the gas-phase dissociative electron attachment e⁻ + Zr(OtBu)3 → Zr(OtBu)2 + OtBu⁻
functional: ωB97M-V//ωB97X-D3(BJ)
remark: not checked against measurements; spin-contaminated
thermochemical onset at 0 K: 3.46 eV

abstraction reaction Al(CH3)2Cl + CH3 → Al(CH2)(CH3)Cl + CH4 in the gas phase
functional: transition-state theory with Eckart tunneling on PBE0-D3(BJ)//ωB97X-D3(BJ)
log10 k_HPL at 100 °C (k in cm³/molecule/s): -16.7
log10 k_HPL at 200 °C (k in cm³/molecule/s): -16.0
log10 k_HPL at 300 °C (k in cm³/molecule/s): -15.4
log10 k_HPL at 400 °C (k in cm³/molecule/s): -15.0

amorphous SiO2 with 4.1 OH/nm², reaction APTES → C9H22NO3Si* + H* (by N-H scission, opening one of the surface's Si-O bonds; APTES = (3-aminopropyl)triethoxysilane), 1.45 nm² cell, gas at 10 Pa
functional: transition-state theory on optB88-vdW//r2SCAN+rVV10
remark: r2SCAN+rVV10 missed its lab check on sticking probabilities; a lower path may exist; one patch of a glass that a learned potential made; the product can fall back, so it assumes a further step that takes 1 s; the slab has a lower form; with estimated vibrations
log10 of the net rate per site in s⁻¹ at 150 °C, ignoring competing reactions: -6.7
log10 of the net rate per site in s⁻¹ at 250 °C, ignoring competing reactions: -5.5
log10 of the net rate per site in s⁻¹ at 350 °C, ignoring competing reactions: -6.5
log10 of the net rate per site in s⁻¹ at 450 °C, ignoring competing reactions: -8.0

argutite (GeO2), nearest-neighbor V_O–N_O pair, charge +1, atom: N with 3 Ge at 1.79 to 1.93 Å, part of the defect
functional: HSE06 ΔSCF on r2SCAN geometries
remark: such values missed their lab check
N 1s XPS chemical shift vs. N on the O site (q = -1): 1.55 eV

the reaction Al(CH3)3Br* → Al(CH3)2Br* + CH3* on Mo(321)
functional: harmonic transition-state theory on optB88-vdW//rev-vdW-DF2
remark: the same calculation in rev-vdW-DF2 missed its lab check on barriers; the saddle is mainly another motion than the bond's breaking
log10 k_f(200 °C) in s⁻¹: 10.3
log10 k_f(300 °C) in s⁻¹: 10.7
log10 k_f(400 °C) in s⁻¹: 11.0
log10 k_b (s⁻¹ per site, unit coverages) at 300 °C: -0.6

clean TiN(100) surface, reaction [CHO2]* + MoO2Cl2 → Cl* + [CHO2]MoO2Cl* at a full inhibitor layer of HCOOH (bound by HCOOH → CHO2* + ½ H2; 5.6 per nm²), less one molecule per cell,, 1.78 nm² cell, gas at 10 Pa
functional: transition-state theory on rev-vdW-DF2//r2SCAN+rVV10
remark: not checked against measurements; with estimated vibrations
log10(k/s⁻¹) from the adsorbed state at 400 °C: 5.9

β-Si3N4(0001) covered with NH2 (6.0 nm⁻²) and NH (6.0 nm⁻²), band of the symmetric N-H stretch of weakly hydrogen-bonded NH2 bonded to Si (4 modes per cell) at the reacting site before the step N-H* + SiMe3(NMe2) → N-SiMe2(NMe2)* + CH4, 1.5 nm² cell
functional: r2SCAN+rVV10
remark: such values missed their lab check in r2SCAN+rVV10
intensity-weighted average harmonic wavenumber: 3499 1/cm
harmonic vibrational frequency upon H-to-D isotopic substitution: 2529 1/cm

amorphous indium zinc oxide with an atomic In:Zn ratio of 1:3, O atom (bonded to 3 In and 1 Zn; 3.88 Å from the defect) at an O vacancy (charge 0; the missing O was bonded to 2 In and 2 Zn; nearest metals Zn at 1.5 Å, In at 1.9 Å, In at 2.4 Å, Zn at 2.6 Å and Zn at 3.0 Å)
functional: LAK on r2SCAN geometries
remark: such values missed their lab check; a learned potential made the glass; it may ionize in a larger cell; includes a lasting rearrangement of the glass
electric quadrupole coupling constant C_Q of the O-17 nucleus: 1.76 MHz

ZnO (P63mc) with Hf on 2.78% of the Zn sites (1.2×10²¹ cm⁻³), periodic array of neutral dopants, at the undoped r2SCAN lattice, no spin-orbit coupling
functional: HSE06 on r2SCAN geometries
remark: not checked against measurements
ΔE_V on doping (host-core aligned): -0.020 eV
valence-band-edge spectral weight after doping: 83 %
proportion of the VBM wavefunction residing on Hf: 0.1 %
shift of the conduction band minimum on doping, referenced to the host atomic cores: -0.269 eV
retained spectral weight at the conduction band minimum (CBM): 99 %
Hf-projected weight of the conduction-band edge: 1.6 %

InGaZnO4 (P2/m), nearest-neighbor N_O–Al_Ga pair, with its cations ordered, in its lowest form at each charge
functional: r²SCAN
remark: the pair may not be bound; not checked against measurements
relaxation volume ΔV_rel of the 0 charge state: -1.4 Å3

HF-assisted hydrolysis of the Si–Ge bond in the SiGe cluster model SiH2(GeH3)-GeH3 in aqueous solution, 3 further explicit waters, etchant at 1 mol/L, direct path with no adduct
functional: B3LYP-D4/C-PCM
remark: this method missed its lab check; ωB97M-V's barriers for Ge and SiGe are far above those from measured etch rates
G(top) − G(bottom) at 25 °C for the two points that set the ωB97M-V barrier: 139.5 kJ/mol

phosphorus–niobium neutral-atom pair in isolation, lowest electronic state found, relative to the separate atoms
functional: scalar-relativistic ωB97M-V
remark: not checked against measurements
V(r = 0.5 Å): 1173.0 eV
V(r = 0.6 Å): 665.6 eV
V(r = 0.7 Å): 410.6 eV
V(r = 0.8 Å): 264.7 eV
V(r = 0.9 Å): 171.5 eV
V(r = 1 Å): 109.9 eV